Computed values

At the r2SCAN+rVV10 level, Li2NbBiO6 (space group R-3) (1 + 1 superlattice) shows a calculated energy gap of 1.55 eV.
According to SCAN, HfSnGeSiO8 (space group No. 65) (2 + 2 superlattice) has a calculated energy gap of 2.61 eV.
At the PBE+D3(BJ) level, a sheet of InS (two layers, parallel, S over S) shows a calculated energy gap of 1.57 eV.
At the GGA-PBEsol level, GaBP2O8 (space group No. 81) (2 + 2 superlattice) shows an electron effective mass m* of 0.86 mₑ.
According to PW91, ordered Ti2PI0.5Br0.5 (space group No. 187) (1 + 1 superlattice) has a density of electronic states g(E) within roughly 0.4 eV on either side of the Fermi level of 0.623 states/eV per atom.
At the PBE+D3(BJ) level, rhombohedral WS2 shows a lattice parameter a of 3.157 Å, a c lattice constant of 18.11 Å, a mass density of 7.904 g/cm³, a ⟨dNN⟩ of 2.407 Å and a mean interatomic distance between sulfur and its 3 nearest neighbouring atoms of 2.407 Å. As measured, it has a = 3.162, c = 18.5 Å (rhombohedral) and a density of 7.73 g/cm³ (3R).
At the revPBE level, W3Re (space group No. 10) (remark: doubtful: it includes the strain energy of another functional's geometry) shows an E_form of 0.08 eV atom⁻¹.
At the GGA-PBEsol level, Al2LaYO6 (space group No. 148) (2 + 2 superlattice) shows a mean atomic volume of 10.5 A^3/atom.